Computed values

At the DFT (r2SCAN) level, the (100) Ni₂InBi surface [Pmn2₁, #31] (film thickness 6.1 Å) shows a density of states within about 0.2 eV of the Fermi level of 0.726 states/eV per atom.
At the RPBE level, Ni2GeSi [Pmc21] shows a density of states within about 0.2 eV of the Fermi level of 0.275 states/eV per atom.
At the DFT (PBEsol) level, the (110) CoCu₂ surface [C2/m, #12] (film thickness 7.1 Å) shows a density of states within about 0.2 eV of the Fermi level of 0.945 states/eV per atom, a spin polarisation near the Fermi level of -66.90 % and a largest spin moment on one atom of 1.842 μB.
According to DFT (PBEsol), the (001) AuAg₃ surface [Pmmn, #59] (film thickness 10.0 Å) (remark: doubtful: the k-mesh, or the interpolation on it, may be too coarse) has a density of states within about 0.2 eV of the Fermi level of 0.268 states/eV per atom.
According to DFT (r2SCAN), Ru₂PtCoAl₂ [P4mm, #99] has a density of states within about 0.2 eV of the Fermi level of 0.517 states/eV per atom, a spin polarisation near the Fermi level of -15.85 % and a largest spin moment on one atom of 1.807 μB.
At the DFT (PBEsol) level, the (010) surface of TaNb2N3 [Amm2] (8.8 Å film) shows a density of states within about 0.2 eV of the Fermi level of 0.514 states/eV per atom.
At the DFT (PBEsol) level, a (001) thin film of TiC (thickness ≈ 11 Å) shows a density of states within about 0.2 eV of the Fermi level of 0.162 states/eV per atom.
According to rVV10, the (001) surface of rock-salt ZrC [Fm-3m] (4.7 Å film) has a density of states within about 0.2 eV of the Fermi level of 0.108 states/eV per atom.